Task: estimate the HISS result for La3Zn2 in I4/mmm.
Answer: calculated band-gap energy 0.0 eV

Q: What does HSE06+D3 give for a nanosheet of ZrTeSe4 in P2/m (1 layer)?
A: The calculated band-gap energy is 1.4 eV.

In experiments on bulk Pt0.5Ni0.5 (alloy, disordered fcc, Fm-3m), the band gap is 0 eV (a metal, no gap).
Task: estimate the hybrid DFT (HSE06) result for the (001) surface of NiPt in I41/amd (9.5 Å film).
Answer: calculated band-gap energy 0.0 eV

Q: What does DFT (PBEsol) give for Ti6AlSnC2 in Fm-3m?
A: The calculated band-gap energy is 0.0 eV.

Q: What does HISS give for the (100) surface of KNa2CrO4 in I-42m (11.5 Å film)?
A: The calculated band-gap energy is 3.1 eV.

Task: estimate the HSE03 result for Co2CuSn4 in R-3m.
Answer: calculated band-gap energy 0.0 eV

Q: What does HISS give for the (110) surface of NH4At in P-43m (9.2 Å film)?
A: The calculated band-gap energy is 3.5 eV.

Task: estimate the DFT (PBEsol) result for the (11-20) surface of Sc4RhInGa2 in R-3m (11.8 Å film).
Answer: calculated band-gap energy 0.0 eV

Q: What does SCAN+rVV10 give for V2WMo2 in R-3m?
A: The calculated band-gap energy is 0.0 eV.

Task: estimate the DFT (PBEsol) result for IrAu8 in I4/mmm.
Answer: calculated band-gap energy 0.0 eV

Task: estimate the HISS+SOC result for the (11-20) surface of MgHg3S3Se in R3m (4.2 Å film).
Answer: calculated band-gap energy 2.8 eV

Task: estimate the HSE12s result for the (110) surface of Co2PdAl3 in P4/mmm (4.0 Å film).
Answer: calculated band-gap energy 0.0 eV